wurtzite MgO, (11-20)-oriented surface, film thickness 8.3 Å
functional: r2SCAN
surface formation energy: 1.55 J/m^2
experimental value: MgO (phase not stated): surface energy 1.2 J/m² (single crystal, effective cleavage initiation energy, approximate mean, precracked and tested at 77 K, double-cantilever beam cleavage)